{"formula": "InNbO4", "sg": "Cmmm", "xc": "PBEsol", "formation enthalpy [eV/atom]": -2.30}